Calculated properties

Crystal & Symmetry & Case & Method & Remark & WF [eV] \\
\hline
HfTi$_4$MoN$_6$ & C2/m, no. 12 & (100) surface plane, 9.1-Å-thick slab & DFT-HSE06 & - & 3.38 \\
GaAl3N3Sb & P3m1 & sheet, 1 layer & rVV10 & doubtful: the differences between the cells may be largely numerical noise or rounding & 4.68 \\
CoCu$_4$Al$_5$ & C2/m, no. 12 & (100) surface plane, 5.0-Å-thick slab & r²SCAN+rVV10 & - & 4.00 \\
Hf$_2$Pt$_3$Pd & P4mm, no. 99 & (110) surface plane, 4.8-Å-thick slab & DFT-r2SCAN & - & 4.37 \\
CaCo2Sb2 & I4/mmm & (100) surface, 8.5 Å film & DFT-PBEsol & - & 4.16 \\
MoCu & P4/mmm & (101) surface, 8.7 Å film & DFT-r2SCAN & - & 4.97 \\
Hf$_4$NbN$_5$ & I4/m, no. 87 & (001) surface plane, 9.0-Å-thick slab & GAM & - & 2.50 \\
PtAu$_2$ & P$\bar{3}$m1, no. 164 & (11$\bar{2}$0) surface plane, 7.1-Å-thick slab & DFT-PBEsol & - & 5.19 \\
CaPd$_2$NiGa$_4$ & R$\bar{3}$m, no. 166 & (10$\bar{1}$0) surface plane, 6.0-Å-thick slab & DFT-r2SCAN & - & 4.16 \\
RhNi4Cu4 & I4/mmm & (110) surface, 10.7 Å film & WC & - & 4.77 \\
MoPtNi2 & I-4m2 & (100) surface, 7.3 Å film & BEEF-vdW & - & 5.15 \\
WRhPt & I4mm, no. 107 & (100) surface plane, 5.5-Å-thick slab & MS-PBEl & - & 4.52 \\
YCu$_4$Zn$_2$ & I4/mmm, no. 139 & (101) surface plane, 3.9-Å-thick slab & HISS & - & 4.42 \\
ZrTi$_3$N$_4$ & I4/mmm, no. 139 & (100) surface plane, 6.5-Å-thick slab & EV93 & - & 2.03 \\
TaGeSb & - & (100) film, around 7 Å in thickness, indices relative to the ordered structure's axes, outermost Ta exchanged for V & DFT-r2SCAN & - & 4.40 \\
Ca$_4$Pt$_3$ & R$\bar{3}$m, no. 166 & (0001) surface plane, 7.9-Å-thick slab & DFT-HSE06 & - & 2.47 \\
CsMo$_3$Te$_3$ & - & (10-10) film, around 9 angstroms thick, outermost cesium swapped out for sodium & DFT (LDA) & doubtful & 3.96 \\
TiMnRhCo & F$\bar{4}$3m, no. 216 & (110) surface plane, 4.2-Å-thick slab & DFT-PBEsol & - & 4.45 \\
Au$_8$Sb & I4/mmm, no. 139 & (110) surface plane, 12.6-Å-thick slab & optB88-vdW & - & 5.36 \\
PtSbAs & P2$_1$/c, no. 14 & (001) surface plane, 9.4-Å-thick slab & DFT-HSE06 & - & 4.95 \\
Ca$_2$CuGe$_2$ & C2/m, no. 12 & (010) surface plane, 6.5-Å-thick slab & DFT-HSE06 & - & 3.61 \\
Ag3Te & P63/mmc & (0001) surface, 7.1 Å film & DFT-HSE06 & doubtful & 4.06 \\
Co3Si & Cmcm & (010) surface, 3.7 Å film & BEEF-vdW & - & 4.92 \\
Cd$_4$SSe$_3$ & C2/m, no. 12 & (010) surface plane, 5.9-Å-thick slab & HSE12s & doubtful: this k-mesh is coarse for a metal & 5.07 \\